Q: What does MS0 give for InAl2GaP2Sb2 (Pm, monoclinic)?
A: The formation energy per atom is -0.3 eV/atom.

Q: What does r2SCAN meta-GGA give for VNi2Ag (P4/mmm)?
A: The formation energy per atom is 0.1 eV/atom.

Q: What does r²SCAN+SOC give for HfTiAu2 (P4mm, tetragonal)?
A: The formation energy per atom is -0.6 eV/atom.

Task: estimate the DFT (PBEsol) result for La2PdCu (Fm-3m, cubic).
Answer: formation energy per atom -0.4 eV/atom

Task: estimate the SOGGA result for AgBiSe (Pnma, orthorhombic).
Answer: formation energy per atom 0.0 eV/atom

Measurements on Ag0.5Au0.5 (alloy, Fm-3m) find a formation enthalpy of -0.95 kcal/mol (solid solution).
Q: What does MACE-MPA-0 (machine-learned potential) give for AgAu (P4/nmm, tetragonal)?
A: The formation energy per atom is 0.0 eV/atom.

Task: estimate the optB86b-vdW result for MgLaSn (P4/nmm, tetragonal).
Answer: formation energy per atom -0.6 eV/atom

Q: What does SCAN+rVV10 give for AuSn2Sb (R-3m, rhombohedral)?
A: The formation energy per atom is -0.1 eV/atom.

Q: What does DFT-LDA give for Sr2MgAl3 (Cm, monoclinic) (remark: doubtful: it includes the strain energy of another functional's geometry)?
A: The formation energy per atom is -0.2 eV/atom.

Q: What does PET-MAD-S 1.6 (machine-learned potential) give for Mg6Pd2Cu (P-3m1, trigonal)?
A: The formation energy per atom is -0.3 eV/atom.

Task: estimate the r2SCAN meta-GGA result for CaIn2S4 (Cccm, orthorhombic).
Answer: formation energy per atom -1.2 eV/atom

Q: What does HSE06 hybrid DFT give for Ag5Li (Pmmm, orthorhombic)?
A: The formation energy per atom is -0.1 eV/atom.

Task: estimate the r2SCAN meta-GGA result for MgCd2P2 (P-3m1, trigonal).
Answer: formation energy per atom -0.3 eV/atom

Q: What does DFT (PBEsol) give for Re9CN2 (P-62m)?
A: The formation energy per atom is -0.1 eV/atom.

Q: What does DFT (PBEsol) give for K3Al2GaSb3H3 (Cm)?
A: The formation energy per atom is -0.3 eV/atom.

Q: What does DFT (PBEsol) give for LaLu2Ga2 (I4/mmm, tetragonal)?
A: The formation energy per atom is -0.4 eV/atom.

Q: What does PET-OMat-S (machine-learned potential) give for NaAg4I5 (I4/mmm, tetragonal)?
A: The formation energy per atom is -0.5 eV/atom.

Task: estimate the rev-vdW-DF2 result for InH3 (Immm, orthorhombic).
Answer: formation energy per atom 0.4 eV/atom

Q: What does PET-MAD-S 1.6 (machine-learned potential) give for Zr6Ag3Al2In (Cmmm, orthorhombic)?
A: The formation energy per atom is -0.2 eV/atom.

Q: What does HSE06 hybrid DFT give for Ca2AgIn (P4/mmm, tetragonal)?
A: The formation energy per atom is -0.4 eV/atom.

Q: What does PET-OMat-S (machine-learned potential) give for Ta3IrGa5 (P-62m, hexagonal)?
A: The formation energy per atom is -0.1 eV/atom.

Task: estimate the vdW-DF result for Pd5Sn7 (I4mm, tetragonal) (remark: doubtful: it includes the strain energy of another functional's geometry).
Answer: formation energy per atom -0.2 eV/atom

Q: What does DFT-LDA give for PtAu3 (C2/m, monoclinic) (remark: doubtful: it includes the strain energy of another functional's geometry)?
A: The formation energy per atom is 0.1 eV/atom.

Q: What does DFT (PBEsol) give for RbK4AuAs2 (R-3m, rhombohedral)?
A: The formation energy per atom is -0.4 eV/atom.